(101) surface of α-cristobalite SiO2 with 4.9 Q³ silanols/nm², band of the bend of OH bonded to Hf (mixed with the bend of OH bonded to Hf and Si; one mode per cell) at the reacting site after the step Hf-O-H* + SiCl4 → Hf-O-SiCl3* + HCl (earlier: HfCl4 binds at O-H and loses Cl as HCl, then H2O replaces the grafted group's Cl with OH, releasing HCl (three times)), 1.6 nm² supercell | r2SCAN+rVV10 (remark: such values missed their lab check in r2SCAN+rVV10; the product may have lower forms; less sure, as it couples to atoms that were held) | harm. freq.: 511 cm⁻¹